Calculated properties

According to DFT-r2SCAN, CaCu5-type LaCu5 (P6/mmm) has a spectral extent of optical hyperbolicity of 0.00 eV and an avg. Im ε_inter for λ from 800 to 2500 nm of 42.